Simulation summary

| formula | space group | system | functional | remark | result |
|---|---|---|---|---|---|
| SrCaAsCl | Pmmm | - | rev-vdW-DF2 | without LO-TO splitting | highest phonon wavenumber at q = 0 (without LO–TO splitting) 231 cm^-1 |
| trigonal CrNiSe2 | P-3m1 | ε_[1-100] = +1.6%, uniaxial | DFT (PBE) | - | near-Fermi-level density of states (DOS, window half-width ≈ 0.2 eV) 0.611 states/eV per atom; spin polarisation near the Fermi level 53.93 %; largest atomic spin magnetic moment 2.776 μB |
| rhombohedral SrZrPt2Bi2 | R3m | +2.25% biaxial strain parallel to (0001) | PET-MAD-S 1.6 (machine-learned potential) | - | cell volume per atom 26.6 Å3/atom |
| monoclinic Hf2ZrTiN4 | P2/m | +1% biaxial strain parallel to (001) | DFT (PBE) | - | lattice parameter along the a axis 5.469 angstrom; cell length b 3.217 angstrom; c lattice constant 5.558 angstrom; D_calc 9.972 g/cm³; average nearest-neighbour interatomic distance 2.244 angstrom; shortest N–X distance (X in the first shell) 2.230 angstrom |